compound & space group & method & electron occupation of the 3p subshell per aluminum atom & DOS-weighted average of E − E_F over occupied Al 3p states [eV] & electron occupation of the 4s subshell per germanium atom & DOS-weighted average of E − E_F over occupied Ge 4s states [eV] & electron occupation of the 4p subshell per germanium atom & DOS-weighted average of E − E_F over occupied Ge 4p states [eV] \\
\hline
La2Pt4Al3Ge & P-4m2 & r2SCAN & 2.0 & -3.30 & 1.4 & -9.00 & 2.8 & -3.56 \\